Within rev-vdW-DF2, Rh(acac)3 adsorbed on Rh(211) (acac: acetylacetonate) is found to have a shortest bond from adsorbate C to surface Rh of 2.15 Å, a shortest bond from adsorbate O to surface Rh of 2.08 Å, a longest C-C bond length within the adsorbate of 1.51 Å, a longest Rh-O bond length within the adsorbate of 2.03 Å and a longest C-O bond length within the adsorbate of 1.38 Å.